Simulation summary

hexagonal ZrWC₂ in P6̄m2, No. 187 by r2SCAN => volume 11.7 Å³/atom
monoclinic NaInI₂O₆ in Pc, No. 7 by HSE06@PBE => theoretical smallest direct gap 1.956 eV
Ga2SbI in P-6m2 by r2SCAN (remark: doubtful: it includes the strain energy of another functional's geometry) => energy of formation -0.06 eV/atom
rhombohedral AgCoO₂ in R3̄m, No. 166 by MACE-MPA-0 (machine-learned potential) => volume 11.0 Å³/atom